At the DFT-r2SCAN level, orthorhombic Ni₂ZrHf₃ (Fmm2) shows a reflectivity at 450 nm of 53 %, a reflectivity at 550 nm of 60 %, a reflectivity at 633 nm of 62 % and a reflectivity at 650 nm of 62 %.
At the DFT-r2SCAN level, tetragonal Pt₃MgSr₂Ge₄ (P4̄m2) shows a reflectivity at 450 nm of 41 %, a reflectivity at 550 nm of 53 %, a reflectivity at 633 nm of 60 % and a reflectivity at 650 nm of 61 %.